Computed values

At the PET-OMat-S (machine-learned potential) level, OsSb2 [Pnnm] (+2% uniaxial strain along [100], other dimensions held) shows a lowest zone-center optical phonon frequency (negative if imaginary) of 86.17 cm^-1.

According to rev-vdW-DF2, orthorhombic PbMgO₂ [Amm2, No. 38] has an electron effective mass of 0.42 m₀.

At the PBE level, SnAl2HfO6 [P4/mmm] (at 4 GPa) shows an atomic volume of 10.1 Å³/atom.

At the HSE06@PBE level, rhombohedral PtSn₃S₈ [R-3m, No. 166] shows a computed smallest direct gap of 1.821 eV.

At the PET-OMat-S (machine-learned potential) level, β-trisilicon tetranitride [P6₃/m, No. 176] (+1% biaxial strain parallel to (0001)) shows a strain energy Es of 3.472 meV per atom and an average in-plane stress (tensile positive) of 5.179 GPa.

At the PBE+D3(BJ) level, trigonal WNbSe₂Te₂ [P3m1, No. 156] (-3% biaxial strain parallel to (0001)) shows a strain along the (0001) plane normal of 1.646 %.

At the WC level, rhombohedral GaBP₂ [R3m, No. 160] (+1.6% biaxial strain parallel to (0001)) shows a directional harmonic mean hole mass ⟨1/mh*⟩⁻¹ of 0.247 m₀.

According to MACE-MPA-0 (machine-learned potential), tetragonal In₂NiCo [P4/mmm, No. 123] (-0.8% biaxial strain parallel to (001)) has an atomic volume of 15.4 Å³/atom.